formula  symmetry  case  functional  remark  result
Ge4Si  I41/amd, no. 141  neutral antisite Ge on the Si sublattice, Si-rich environment, 50 atoms per supercell  WC  doubtful: it includes the strain energy of another functional's geometry  ΔEf -0.03 eV
Mg2NiO3  P-3m1  (11-20) surface, 7.5 Å film  HSE06  -  mean NN distance 2.024 Å; film thickness (nucleus to nucleus) 5.864 Å; shortest interatomic distance 1.989 Å
TaTiB3  Cmcm, no. 63  (0 0 1) surface, 7.7 Å slab  PBEsol  -  surface formation energy 4.07 J/m^2
SnSi3C  R3m, no. 160  (11-20) surface, 5.5 Å slab  r²SCAN  -  work function 4.61 eV
Sc2S2Te  Immm, no. 71  -  r²SCAN  -  effective mass of electrons 0.72 m0
AlGaMgO4  C2/m, no. 12  neutral antisite Al on the Mg sublattice, 42 atoms per supercell  HSE06  -  calculated largest spacing between adjacent energy levels near the Fermi level 4.942 eV; calculated electronic gap between occupied and empty levels 0.000 eV
Mg3Y3PtSi2  P-62m  neutral Si interstitial, 27-atom cell, from the pure elements  HSE06  doubtful: it includes the strain energy of another functional's geometry  ΔEf 2.31 eV
bismuth cobaltite  Pnma, no. 62  (0 0 1) surface, 10.6 Å slab  r²SCAN  -  surface formation energy 1.04 J/m^2